{"compound": "MgZrO₃ (magnesium zirconium trioxide)", "space_group": "R3c", "method": "derived from a search for surface states (r²SCAN)", "remark": "may differ on a face or cut of like energy", "bulk bandgap retention at the surface with a semilocal functional [%]": 85}
{"compound": "Mg₃MoO₆", "space_group": "R-3", "method": "derived from a search for surface states (r²SCAN)", "remark": "may differ on a face or cut of like energy", "bulk bandgap retention at the surface with a semilocal functional [%]": 75}
{"compound": "YSc₃O₆", "space_group": "Ia-3", "method": "derived from a search for surface states (r²SCAN)", "bulk bandgap retention at the surface with a semilocal functional [%]": 91}
{"compound": "BaLaCuSe₃", "space_group": "Pnma", "method": "derived from a search for surface states (r²SCAN)", "remark": "may differ on a face or cut of like energy", "bulk bandgap retention at the surface with a semilocal functional [%]": 58}
{"compound": "LuGaO₃", "space_group": "P6₃cm", "method": "derived from a search for surface states (r²SCAN)", "bulk bandgap retention at the surface with a semilocal functional [%]": 96}
{"compound": "PbHfS₃", "space_group": "Pnma", "method": "derived from a search for surface states (r²SCAN+rVV10)", "bulk bandgap retention at the surface with a semilocal functional [%]": 100}
{"compound": "spinel zinc indate", "method": "derived from a search for surface states (r²SCAN)", "bulk bandgap retention at the surface with a semilocal functional [%]": 84}
{"compound": "ZnIn₂SnP₄", "space_group": "I-42m", "method": "derived from a search for surface states (r²SCAN)", "remark": "may differ on a face or cut of like energy", "bulk bandgap retention at the surface with a semilocal functional [%]": 81}